[transition-state theory on ωB97M-V//r²SCAN+rVV10] amorphous SiO2 with 4.1×10¹⁴ OH/cm², reaction CCTBA → Co2(CO)5(C6H10)* + CO (CCTBA = dicobalt hexacarbonyl tert-butylacetylene), at a gas pressure of 10 Pa, in a 1.45 nm² simulation cell (remark: not checked against measurements; its electronic state is in doubt; one patch of a glass that a learned potential made; the slab has a lower form): Arrhenius activation energy of desorption of the gaseous product (250 °C) = 0.18 eV, log10 of the rate constant of desorption of the gaseous product in s⁻¹ (250 °C) = 12.3